Simulation summary

With r²SCAN+U, scaled to measurement, we obtain for the calcium platinum oxide Ca2PtO4 (Cmmm) a Mn²⁺ luminescence energy from r2SCAN+U of 1.95 eV.